First-principles data

At the r2SCAN on r2SCAN+rVV10 geometries level, an O atom (in C6H18N3O3Zr; bonded to 2 O; accepting an H bond from O) of the adsorbed product of the step O-Zr(NMe2)3* + O3 → O-Zr(NMe2)2(NMeCH2-OOOH)* (earlier: Zr(NMe2)4 binds at O-H and loses NMe2 as HNMe2) on hydroxylated α-cristobalite SiO2(101) (single silanols, 4.9 OH/nm²) (surface concentration Γ = 0.61 nm⁻²) (remark: the product may have lower forms) shows an O Bader charge (ground state) of -0.10 e.